Simulation summary

[PET-OMAD-S (machine-learned potential)] In₃AlPAs₃ (space group #6): energy of formation = -0.26 eV per atom
[PBEsol] wurtzite GaP: energy of formation = -0.40 eV per atom [observed: GaP (sphalerite, F-43m): formation enthalpy -24.9 kcal/mol, or -0.54 eV/atom (298 K, from cell with black phosphorus, emf)]